Calculated properties

DFT-r2SCAN predicts that the O self-interstitial in α-quartz SiO2 (space group No. 154) (net spin 1 μB at charge -1 and 0 μB at charge -2, in a metastable form at charge -1) has a ΔQ (-1/-2) of 4.80 amu^½ Å and a largest shift in atomic position between the relaxed -1 and -2 charge states of 0.43 Å. HISS predicts that Se on O's site in monoclinic HfO2 (space group P21/c) (on the O site with 3 Hf neighbours at a mean 2.08 Å, net spin 0 μB at charge 0 and 1 μB at charge -1) has a ΔQ (0/-1) of 2.52 amu^½ Å and a largest shift in atomic position between the relaxed 0 and -1 charge states of 0.18 Å.